First-principles data

Formula & Space group & Method & Result \\
\hline
Hf2RhAu3 intermetallic & P4mm, #99 & DFT (r2SCAN) & incompressibility 180 GPa \\
Ca6VO8 (calcium vanadium oxide) & Fm-3m, #225 & DFT (r2SCAN) & heat of formation -3.12 eV per atom \\
Mn6Co5Ga & Cmmm & r2SCAN+DMFT at 600 K with a fixed double counting & resistivity change with the assumed scattering rate scaled by 0.1 1 %; thermoelectric power factor S²σ of the paramagnetic phase at 600 K from DMFT 0.4 μW/(cm K²); electronic thermal conductivity κe in the paramagnetic state at 600 K from DMFT 10.7 W/(m K) \\
HfPtSi (hafnium platinum silicide) & Pnma, #62 & DFT (r2SCAN) & incompressibility 206 GPa \\